Crystal; Space group; System; Method; Remark; Result
AgMgSr; P4/nmm; (100) surface plane, t_film = 9.1 Å; r2SCAN+SOC; -; average DOS within approximately ±0.2 eV of the Fermi level 0.533 states/eV per atom
In₃TiSc₁₂; P4/mmm; neutral interstitial O atom, 32-atom supercell, referenced to the pure elements; DFT-HSE06; doubtful: it includes the strain energy of another functional's geometry; defect formation energy -6.34 eV
Rh₄YGe₂; P4₂/mnm; (001) surface plane, t_film = 7.7 Å; DFT-PBEsol; -; average DOS within approximately ±0.2 eV of the Fermi level 0.970 states/eV per atom
AuAgCuIn3; C2/m; (110) surface, 14.1 Å film; DFT-PBEsol; -; surface energy 0.65 J m-2
ZnPS3; -; sheet; mBEEF; -; ionisation energy 7.02 eV
ZnMoNb₂; P4/mmm; (110) surface plane, t_film = 11.5 Å; rev-vdW-DF2; doubtful: it includes the strain energy of another functional's geometry; surface energy 2.41 J m-2
IrLa₃O₇; Cmcm; -; DFT-HSE06; -; maximum site-projected spin moment 1.030 μB
Ni₂Nb; I4/mmm; (001) surface plane, t_film = 3.9 Å; HSEsol; -; calculated band gap 0.00 eV
Al₂Ga₂Mg; I4/mmm; (100) surface plane, t_film = 4.1 Å; PBEsol+D3(BJ); doubtful: it includes the strain energy of another functional's geometry; surface energy 1.18 J m-2
Al₂Ga₂NP₃; R3m; (11-20) surface plane, t_film = 3.7 Å; HISS; doubtful: it includes the strain energy of another functional's geometry; surface energy 0.48 J m-2
AlCo₂Mn; Fm-3m; (110) surface plane, t_film = 6.0 Å; PBEsol+SOC; -; work function Φ 4.77 eV
Ga3AlPSb3; P3m1; -; DFT-r2SCAN; -; formation energy -0.28 eV atom⁻¹
Hg₂Cd₂SeTe₃; Pmm2; neutral vacancy on the Te sublattice (site 2 of 2), 32-atom host supercell; DFT-HSE06; -; "calculated max. energy gap near EF 1.266 eV; calculated energy gap between occupied and unoccupied states 1.266 eV"
Cr₃NAs; I4/mcm; (100) surface plane, t_film = 5.3 Å; r2SCAN+rVV10; doubtful; calculated band gap 0.00 eV
ReZrSe₄; P-1; neutral native Se interstitial, 36-atom host supercell; r2SCAN+D3(BJ); -; average DOS within approximately ±0.4 eV of the Fermi level 0.377 states/eV per atom
ScTe; P4/nmm; neutral vacancy on the Te sublattice, 32-atom host supercell; DFT-r2SCAN; -; "average outward displacement of the defect's nearest neighbors -0.133 Å; largest atomic shift in the host crystal 0.336 Å"